Formula, System, Method, Remark, Result
"orthorhombic Hf0.5Zr0.5O2 MIM structure (W(001) electrodes, O excess of 6.0 atoms/nm²)", O atom (bonded to 2 Hf at 2.06 to 2.21 Å and 2 Zr at 2.22 to 2.66 Å; 2.1 Å from the defect's centre; 4.0 Å into the orthorhombic Hf0.5Zr0.5O2 from the electrode's outer plane that the polarization points away from) at an O vacancy (3.9 Å into the orthorhombic Hf0.5Zr0.5O2 from the electrode's outer plane that the polarization points away from) in a stack, r2SCAN ΔSCF, "atoms' shifts narrowly missed their lab check; one small model of the interface; the stack has a lower, rebuilt form; includes a wider rearrangement of the stack; the shift's zero is unsure by a few tenths of an eV", core-level O 1s binding-energy shift (relative to the mean line 3 to 5.5 Å from the metal in the orthorhombic Hf0.5Zr0.5O2 without the defect) 0.18 eV
water-solvated GaCl2(H2O)-SbH2, prior to attack on the bond marked by the dash, B3LYP-D4/C-PCM, -, interatomic distance r(Ga-Sb) for the bond to the departing group 2.623 angstrom